Computed values

Zr3TiRe8 (space group No. 156) / revTPSS / D(E) averaged from about 0.4 eV below to about 0.4 eV above E_F 0.981 states/eV per atom
SrCo2P2 (space group No. 139) / GGA-PBE / D(E) averaged from about 0.4 eV below to about 0.4 eV above E_F 0.697 states/eV per atom / spin polarisation of the electronic states near the Fermi level 17.41 % / largest on-site spin moment 0.350 μB
AuCu2Bi3 (space group P-3m1), Li substituting for Cu (next to 2 Au and 6 Bi), 25% Li / LAK / D(E) averaged from about 0.4 eV below to about 0.4 eV above E_F 0.452 states/eV per atom
beta-MoTe2 / GGA-PBE / D(E) averaged from about 0.4 eV below to about 0.4 eV above E_F 0.365 states/eV per atom
PdNiGeSi (space group No. 26) / revPBE / D(E) averaged from about 0.4 eV below to about 0.4 eV above E_F 0.285 states/eV per atom
orthorhombic PdGe / r2SCAN meta-GGA / D(E) averaged from about 0.4 eV below to about 0.4 eV above E_F 0.274 states/eV per atom
Ti5VN6 (space group No. 12) / r2SCAN meta-GGA / D(E) averaged from about 0.4 eV below to about 0.4 eV above E_F 0.463 states/eV per atom
MoP (space group No. 156), neutral phosphorus on the molybdenum site (PMo), (0001)-oriented, in-plane biaxial strain of +2.4%, supercell size 36 atoms / GGA-PBEsol / D(E) averaged from about 0.4 eV below to about 0.4 eV above E_F 0.448 states/eV per atom
NbW3Se8 (space group No. 187), iodine substituting for selenium (ISe) (site 2 of 4), 1 in every 24 substituted / GFN1-xTB (tight binding) / D(E) averaged from about 0.4 eV below to about 0.4 eV above E_F 0.372 states/eV per atom
SnCSi6 (space group R3m) / GGA-PBEsol / D(E) averaged from about 0.4 eV below to about 0.4 eV above E_F 0.157 states/eV per atom
RuIrCo (space group No. 156), neutral vacancy on the iridium sublattice (VIr), 27-atom supercell / r2SCAN meta-GGA / D(E) averaged from about 0.4 eV below to about 0.4 eV above E_F 1.094 states/eV per atom / spin polarisation of the electronic states near the Fermi level -16.99 % / largest on-site spin moment 1.932 μB
SnSTe (space group No. 156), arsenic substituting for sulfur (AsS) (site 1 of 2), 1 in every 8 substituted / r²SCAN+rVV10 / D(E) averaged from about 0.4 eV below to about 0.4 eV above E_F 0.344 states/eV per atom
Sr4Bi3 (space group No. 220), indium substituting for bismuth (InBi), 16.7% In doping / r2SCAN meta-GGA / D(E) averaged from about 0.4 eV below to about 0.4 eV above E_F 0.489 states/eV per atom
YHf2Zr (space group Pmm2), W substituting for Hf (next to 6 Hf, 2 Y and 4 Zr), 25% W / r2SCAN meta-GGA / D(E) averaged from about 0.4 eV below to about 0.4 eV above E_F 1.092 states/eV per atom
Cu2NF (space group No. 115), neutral vacancy on the copper sublattice (VCu), 32-atom supercell / GGA-PBEsol / D(E) averaged from about 0.4 eV below to about 0.4 eV above E_F 0.389 states/eV per atom
ZrCl3 (space group P63/mcm), P substituting for Cl, 1 in 18 / r²SCAN+D3(BJ) (remark: doubtful) / D(E) averaged from about 0.4 eV below to about 0.4 eV above E_F 0.072 states/eV per atom
KCu4S3 (space group P4/mmm), neutral K vacancy, 32-atom cell / WC / D(E) averaged from about 0.4 eV below to about 0.4 eV above E_F 0.539 states/eV per atom
Ag6ZnIn (space group No. 123), neutral vacancy on the zinc sublattice (VZn), 32-atom supercell / GGA-PBEsol / D(E) averaged from about 0.4 eV below to about 0.4 eV above E_F 0.305 states/eV per atom
PtGa2 (space group No. 139), zinc substituting for gallium (ZnGa), 6.25% Zn-doped, under -0.8% (001) epitaxial strain / GGA-PBEsol / D(E) averaged from about 0.4 eV below to about 0.4 eV above E_F 0.376 states/eV per atom
Au3In3Sb2 (space group Pmm2) / GGA-PBEsol / D(E) averaged from about 0.4 eV below to about 0.4 eV above E_F 0.404 states/eV per atom
D023 ZrAl3 (space group I4/mmm), neutral Al vacancy (site 1 of 3), 40-atom cell / r2SCAN meta-GGA / D(E) averaged from about 0.4 eV below to about 0.4 eV above E_F 0.304 states/eV per atom
TaNb2CN2 (space group No. 187), (0001) biaxial strain ε_∥ = +1.5%, ordered-cell indexing / GGA-PBEsol / D(E) averaged from about 0.4 eV below to about 0.4 eV above E_F 0.400 states/eV per atom
LiZn2Mn3O8 (space group No. 160) / GGA-PBE / D(E) averaged from about 0.4 eV below to about 0.4 eV above E_F 0.244 states/eV per atom / spin polarisation of the electronic states near the Fermi level -77.00 % / largest on-site spin moment 2.449 μB
HfTaCN (space group R3m) / DFT-LDA / D(E) averaged from about 0.4 eV below to about 0.4 eV above E_F 0.282 states/eV per atom